Computed values

HSEsol gives a neutral vacancy on the oxygen sublattice in scandium oxyfluoride in Fddd, No. 70 (simulation box of 48 atoms) a calculated largest gap near EF of 4.221 eV and a calculated energy gap between occupied and unoccupied states of 2.315 eV.

hybrid DFT (HSE06) predicts that a (001) thin film of Ir2O2F3 (roughly 11 angstroms thick, using the ordered phase's crystallographic axes) (remark: doubtful: the cells may be in different spin or electronic states, so their differences needn't come from the stated change) has a density of states N(E) averaged over approximately EF ± 0.2 eV of 0.258 states/eV per atom.

SevenNet-l3i5 (machine-learned potential) predicts that monoclinic lanthanum tantalate has a formation energy of -3.25 eV per atom.

DFT (r2SCAN) predicts that Ni substituting for Rh (13-fold site) in Mg5Rh6P in C2/m (1 in 12) has a density of states N(E) averaged over approximately EF ± 0.4 eV of 0.315 states/eV per atom.

vdW-DF2 gives the V-Co-Ga compound VCo3Ga2 in P4/mmm, No. 123 (remark: doubtful: it includes the strain energy of another functional's geometry) a formation energy of -0.02 eV per atom.

PET-OMAD-S (machine-learned potential) gives a (10-10) slab of Mg-Y-Pt-Al compound Mg3Y3Pt2Al in P-62m, No. 189 (film thickness 6.4 Å) a γ_surf of 1.18 J/m^2.

In the lab, SnS2 (P-3m1) shows an electron affinity of 4.24 eV. PBEsol+D3 predicts that a 2D form of 2H-tin disulfide (number of layers: 2) has an electron affinity χ of 5.23 eV.

MS0 gives the (001) CsAuSe2S surface in C2/c, No. 15 (film thickness 14.1 Å) a VBM depth below vacuum of 5.09 eV.

DFT (PBEsol) gives the (110) Heusler TiNi2Ga surface in Fm-3m, No. 225 (film thickness 6.2 Å) a density of states N(E) averaged over approximately EF ± 0.2 eV of 0.679 states/eV per atom.

DFT (PBEsol) gives the Sc-Zn-In compound Sc3Zn2In in P4/mmm, No. 123 (remark: without LO-TO splitting) a top zone-centre optical mode of 216 cm^-1.

SCAN+rVV10 gives W substituting for Nb (next to 2 Hf, 10 Nb and 2 Ti) in HfTiNb6 in Cmmm (1 in 24) (remark: doubtful: it includes the strain energy of another functional's geometry) a substitution energy E_sub of 0.00 eV.

r2SCAN+rVV10 predicts that P substituting for S (site 1 of 2) in Cd5S3Se2 in Cm (1 in 9) (remark: doubtful) has a net spin magnetisation per cell of 0.447 μ_B and a highest spin magnetic moment among all atomic sites of 0.126 μ_B.

DFT (r2SCAN) predicts that V4ZnC2S in P-6m2, No. 187 has a formation energy of -0.67 eV per atom.

HSE06@PBE gives N substituting for O (site 2 of 8) in SnGeSi2O8 in Pm (12.5% N) a calculated largest gap near EF of 2.778 eV, a calculated energy gap between occupied and unoccupied states of 2.778 eV, a net spin magnetisation per cell of 1 μ_B and a highest spin magnetic moment among all atomic sites of 0.297 μ_B.

DFT (r2SCAN) gives ordered Ta2Mo0.5W0.5O6 in C2/m, No. 12 a calculated density of 9.499 g/cm3, a mean nearest-neighbour distance of 2.004 Å, a length of lattice vector a of 10.35 Å, a lattice constant b of 8.948 Å, a unit-cell parameter c of 5.139 Å and a ∠(a, c) of the conventional cell of 118.5 °.

In the lab, GeBiSbTe4 (trigonal, R-3m) shows a band gap of 0.2 eV. GLLB-SC gives GeBiSbTe4 in C2/m, No. 12 a calculated lowest direct bandgap of 0.858 eV.

vdW-DF gives a neutral La-on-Ga antisite (4-fold site) in La2Ir4CuGa3 in P-4m2 (30-atom cell) a density of states N(E) averaged over approximately EF ± 0.4 eV of 0.427 states/eV per atom.

optPBE-vdW predicts that a neutral vacancy on the hafnium sublattice (site 1 of 2) in hafnium manganese nitride (Hf3MnN) in Cmcm, No. 63 (supercell size: 30 atoms, reference: pure elements) (remark: doubtful: it includes the strain energy of another functional's geometry) has a ΔEf of 4.68 eV.

DFT (PBEsol) gives a (11-20) slab of La-Pt-Cu-Ga compound LaPt4CuGa2 in R-3m, No. 166 (film thickness 4.2 Å) a work function of 4.63 eV.

r2SCAN+D4 gives a neutral Te vacancy (next to 3 Cd and 1 Hg) in Cd3HgSe2Te2 in Pm (32-atom cell, from the pure elements) (remark: doubtful: it includes the strain energy of another functional's geometry) a ΔEf of 1.81 eV.

DFT (r2SCAN) gives a ruthenium substitutional on vanadium in AlB2-type vanadium diboride in P6/mmm, No. 191 (1-in-8 replacement) a substitution energy E_sub of 3.07 eV.

r2SCAN+D4 gives neutral antisite cadmium on the tellurium sublattice (site 2 of 7) in cadmium mercury telluride (Cd6HgTe7) in R3m, No. 160 (supercell size: 42 atoms, reference: pure elements) (remark: doubtful: it includes the strain energy of another functional's geometry) a ΔEf of 3.38 eV.

DFT (PBEsol) predicts that magnesium vanadium oxide (Mg5VO6) in C2/m, No. 12 has a mean atomic volume of 9.4 Å³ per atom.

PBEsol+D3(BJ) predicts that a sheet of InSbSe in Cm (2 layers) (remark: doubtful) has an electron affinity χ of 3.71 eV.

hybrid DFT (HSE06) predicts that the (10-10) Pt3GeBi5 surface in P31m, No. 157 (film thickness 22.7 Å) has a calculated band gap Eg of 0.00 eV.

DFT (PBEsol) predicts that Cu substituting for Cd (site 2 of 2) in BeCd3O4 in Pmn21 (1 in 12) has a net spin magnetisation per cell of 1.022 μ_B and a highest spin magnetic moment among all atomic sites of 0.572 μ_B.

DFT (PBEsol) gives Cs4HClBr2 in P2/m, No. 10 a calculated largest gap near EF of 3.231 eV and a calculated energy gap between occupied and unoccupied states of 3.231 eV.

HSE12s gives the (11-20) rosiaite-type manganese antimonate surface (film thickness 5.2 Å) (remark: doubtful: the cell's symmetry or starting geometry may have kept it from a lower structure) a highest spin magnetic moment among all atomic sites of 2.971 μ_B.

r2SCAN+rVV10 gives an arsenic substitutional on selenium in Nb3WSeTe7 in Cm, No. 8 (1-in-4 replacement) (remark: doubtful: the cells may differ in a second way, such as a distortion that only some of them made, so their differences needn't come from the stated change) a density of states N(E) averaged over approximately EF ± 0.4 eV of 0.590 states/eV per atom.

DFT (r2SCAN) gives the Ba-Zn-In compound BaZnIn4 in Cmcm, No. 63 a length of lattice vector a of 4.686 Å, a lattice constant b of 18.15 Å, a unit-cell parameter c of 7.631 Å, a calculated density of 6.774 g/cm3, a mean nearest-neighbour distance of 3.010 Å and a shortest interatomic distance d_min of 2.819 Å.

DFT (PBEsol) gives a tin substitutional on indium (3-fold site) in Ir-In compound IrIn3 in Cmcm, No. 63 (1-in-18 replacement) a substitution energy E_sub of 0.04 eV.

hybrid DFT (HSE06) predicts that a (11-20) slab of hafnium niobium molybdenum carbide (Hf2NbMoC4) in R3m, No. 160 (film thickness 8.0 Å) (remark: doubtful: it includes the strain energy of another functional's geometry) has a γ_surf of 3.22 J/m^2.